{"compound": "theta-aluminum(III) oxide", "space_group": "C2/m", "system": "Ga_{Al}–H_{i}, charge state 0, total spin 1/2, Al site with CN = 4 (avg. Al–O 1.77 Å), point group ≈ C1", "method": "HSE06", "remark": "this charge is never the stable one", "total spin population on the Al atoms [electrons]": 0.04, "total spin population on the Ga atoms [electrons]": 0.03, "total spin population on the H atoms [electrons]": 0.51, "total spin population on the O atoms [electrons]": 0.41}